Simulation summary

Re2FeB2 (Immm)
functional: r²SCAN
ρ: 14.97 g/cc
atomization energy per atom: 6.62 eV atom⁻¹
total DOS at the Fermi energy: 0.46 per eV per atom

murdochite-type Ni6MnO8
functional: r2SCAN+U
ρ: 6.14 g/cc
decomposition energy (negative if stable): 1 meV per atom

CsPbBi (Pc)
functional: r²SCAN
ρ: 6.86 g/cc
decomposition energy (negative if stable): -46 meV per atom
atomization energy per atom: 2.35 eV atom⁻¹

Y3S2F2 (R-3m)
functional: r2SCAN+rVV10
ρ: 4.92 g/cc
atomization energy per atom: 5.88 eV atom⁻¹
total DOS at the Fermi energy: 0.531 per eV per atom

alpha-tellurium dioxide
functional: r²SCAN
ρ: 5.86 g/cc
decomposition energy (negative if stable): -63 meV per atom
atomization energy per atom: 3.71 eV atom⁻¹
expt.: density = 6.018 g/cm³ (paratellurite, 298 K, X-ray diffraction), cohesive energy = 241.8 kcal/mol

CsNa2FeAs2 (C2/m)
functional: r²SCAN
ρ: 3.80 g/cc
atomization energy per atom: 2.58 eV atom⁻¹

K2Tl8Se5 (P1)
functional: r2SCAN+rVV10
ρ: 7.53 g/cc
decomposition energy (negative if stable): 6 meV per atom
atomization energy per atom: 2.88 eV atom⁻¹

P3N5H4Br6 (Cm)
functional: r2SCAN+D4
ρ: 2.94 g/cc